r²SCAN run on Ga2Ni6Sc3 (Im-3m, no. 229) finished: Ga 4p orbital occupancy per atom = 2.7, E_F-referenced center of mass of the occupied Ga 4p partial DOS = -3.49 eV
r2SCAN+rVV10 run on CsRbSe3Te (C2/m, no. 12) finished: Cs 5p orbital occupancy per atom = 6.0, occupied Cs 5p band center relative to the valence band maximum = -7.76 eV, Rb 4p orbital occupancy per atom = 6.0, occupied Rb 4p band center relative to the valence band maximum = -10.12 eV, Te 5s orbital occupancy per atom = 1.8, occupied Te 5s band center relative to the valence band maximum = -11.71 eV
r²SCAN run on AlIr2SrZr (I-4m2, no. 119) finished: Zr 4d orbital occupancy per atom = 3.1, E_F-referenced center of mass of the occupied Zr 4d partial DOS = -2.72 eV, Ir 5d orbital occupancy per atom = 8.2, E_F-referenced center of mass of the occupied Ir 5d partial DOS = -2.86 eV, Al 3p orbital occupancy per atom = 2.2, E_F-referenced center of mass of the occupied Al 3p partial DOS = -3.27 eV
r²SCAN run on Ca2PtRhSn4 (Amm2, no. 38) finished: Rh 4d orbital occupancy per atom = 8.6, E_F-referenced center of mass of the occupied Rh 4d partial DOS = -2.52 eV, Pt 5d orbital occupancy per atom = 9.1, E_F-referenced center of mass of the occupied Pt 5d partial DOS = -3.78 eV, Sn 5s orbital occupancy per atom = 1.5, E_F-referenced center of mass of the occupied Sn 5s partial DOS = -7.67 eV